Simulation summary

crystal	space group	system	theory	remark	result	observed
FeCo4 (100) surface	C2/m	10.7 Å film	PBE	-	magnetic moment 1.87 μB per atom	-
BiRuO3	R3c	-	r2SCAN	doubtful	DOS near EF (about ±0.4 eV) 0.607 states/eV per atom	-
CuInPI	R3m	-	LDA	-	computed minimum direct band gap 0.510 eV	-
CsCl-type ruthenium aluminide (110) surface	-	4.2 Å film	PBEsol	-	DOS near EF (about ±0.2 eV) 1.595 states/eV per atom	-
ordered InP0.5As0.25Sb0.25	Pmm2	-	r²SCAN+D3(BJ)-ATM	-	θD^el 257.1 K	-
ordered W0.5Mo0.5Se0.5STe0.5	-	2D slab	HSE06@PBE	doubtful	ionisation energy 6.16 eV	-
tin dioxide (SnO2)	-	(100)-oriented film, about 12 Å thick, with Se for the outermost O	PBEsol	-	computed band-gap energy 0.00 eV	-
B27 titanium monosilicide (100) surface	-	9.7 Å film	BLYP	-	work function Φ 2.52 eV	-
YSc3AlN5	Cm	manganese substitutional on scandium (site 3 of 3), 1 in 9	r2SCAN	-	lattice constant a 10.52 Å; b-axis lattice constant 3.170 Å; lattice parameter c 7.804 Å; average of the 6 shortest interatomic distances from the doping site 2.213 Å; per-atom volume change ΔV/V0 -0.777 %	-
cobalt monoboride (CoB)	Pnma	nickel substitutional on cobalt, 1 in 16	PET-OMat-S (machine-learned potential)	-	substitutional energy 0.21 eV	-
cubic cadmium fluoride (111) surface	-	9.3 Å film	r2SCAN	-	mean nearest-neighbour distance 2.341 Å; z_max − z_min of the slab's atomic positions 7.830 Å; minimum distance between any two atoms 2.340 Å	-
Si3C	P3m1	-	GFN1-xTB (tight binding)	-	DOS near EF (about ±0.4 eV) 0.157 states/eV per atom	-
Y2LuScO6	R3	-	PW91	doubtful: it includes the strain energy of another functional's geometry	formation energy per atom -3.58 eV per atom	-
γ-magnesium orthogermanate	-	neutral oxygen vacancy, 28-atom cell	MS2	-	computed largest energy gap near the Fermi level 2.505 eV; computed electronic gap between occupied and empty levels 2.505 eV	Mg2GeO4 (spinel, Fd-3m): optical gap = 5.1 eV (film, spectroscopic ellipsometry)
ThReB4	Cmmm	tungsten substitutional on rhenium, 1 in 4	r2SCAN	-	substitutional energy 0.30 eV	-
TaNb2CN2	P3m1	bismuth substitutional on niobium (next to 6 N), 1 in 8	r2SCAN	-	substitutional energy 7.23 eV	-
MgHg2Te3	I-4m2	-	SevenNet-l3i5 (machine-learned potential)	-	V/N 36.3 A^3/atom	-
BiSbTe3	-	neutral tellurium antisite on the bismuth site in a sheet, 20-atom cell, from the pure elements	r2SCAN	doubtful: it includes the strain energy of another functional's geometry	defect formation energy 1.34 eV	-
β-Si3N4	P63/m	neutral O interstitial, 28-atom cell, Si-rich	PBEsol	doubtful: it includes the strain energy of another functional's geometry	defect formation energy 1.43 eV	-
Sb2SeTe2	Pm	sheet, 2 layers	LDA	doubtful	electron affinity (EA) 4.90 eV	-
Pb3SSeTe (100) surface	I4mm	8.7 Å film	PBEsol	-	surface formation energy 0.24 J/m²	-
Si2CGe	Pmm2	-	PBEsol	-	DOS near EF (about ±0.4 eV) 0.190 states/eV per atom	-
FeCoB2 (010) surface	Pmc2_1	11.7 Å film	PBEsol	-	mean nearest-neighbour distance 1.929 Å; z_max − z_min of the slab's atomic positions 10.69 Å; minimum distance between any two atoms 1.709 Å	-
GeSc2SeTe3	-	neutral selenium vacancy in a sheet, 28-atom cell, from the pure elements	LDA	doubtful: it includes the strain energy of another functional's geometry	defect formation energy 1.58 eV	-
ordered Sn0.5Si0.5 (100) surface	Pmma	10.5 Å film, hydrogen-capped	HSE06	-	ionisation energy 4.84 eV	-
Li	Fm-3m	(001) surface, 6.5 Å film	PBEsol	-	DOS near EF (about ±0.2 eV) 0.602 states/eV per atom	-
LiCaP (10-10) surface	P-62m	18.0 Å film	PBEsol	-	electron affinity (EA) 1.87 eV	-
Sn2AsBr	Pmn2_1	-	GLLB-SC	-	computed minimum direct band gap 1.199 eV	-
ordered GeTe0.5Se0.5	Pmc2_1	2D slab, 3 layers	LDA	doubtful	ionisation energy 4.28 eV	-
Ge5SiN8	I-4	-	HSE06	-	computed largest energy gap near the Fermi level 3.829 eV; computed electronic gap between occupied and empty levels 3.829 eV	-
CsPbBrCl2 perovskite	P4/mmm	-	PBEsol	-	vt (polycrystal) 1.477 km/s; θD^el 147.6 K	-
Mg3Sn2PbS3Se3	Cm	-	r2SCAN	doubtful: it includes the strain energy of another functional's geometry	formation energy per atom -0.97 eV per atom	-